Computed values

* Ru (ruthenium) (space group P6_3/mmc, No. 194), ordered Si-for-Ru substitution (1 per 16 Ru sites), P-6m2 Ru15Si cell, zero net charge, [0001] tensile loading, transverse and shear stresses relaxed: r2SCAN meta-GGA (remark: run without spin, though a magnetic state lies lower at the highest stress) Ru-Si bond length (most elongated bond of this type) under a tensile strain of 0% 2.626 Å, Ru-Si bond length (most elongated bond of this type) under a tensile strain of 1% 2.646 Å, Ru-Si bond length (most elongated bond of this type) under a tensile strain of 2.5% 2.677 Å, Ru-Si bond length (most elongated bond of this type) under a tensile strain of 5% 2.733 Å, Ru-Si bond length (most elongated bond of this type) under a tensile strain of 7.5% 2.797 Å, Ru-Si bond length (most elongated bond of this type) under a tensile strain of 8.8% 2.835 Å
* RuSi (ruthenium monosilicide) (space group Pm-3m, No. 221), tensile loading in the [211] direction, uniaxial stress state: r2SCAN meta-GGA (remark: past the first instability in r2SCAN) Ru-Si bond length (most elongated bond of this type) under a tensile strain of 7.5% 2.713 Å, Ru-Si bond length (most elongated bond of this type) under a tensile strain of 10% 2.779 Å, Ru-Si bond length (most elongated bond of this type) under a tensile strain of 12.5% 2.845 Å, Ru-Si bond length (most elongated bond of this type) under a tensile strain of 15% 2.912 Å, Ru-Si bond length (most elongated bond of this type) under a tensile strain of 17.5% 2.979 Å, Ru-Si bond length (most elongated bond of this type) under a tensile strain of 20% 3.047 Å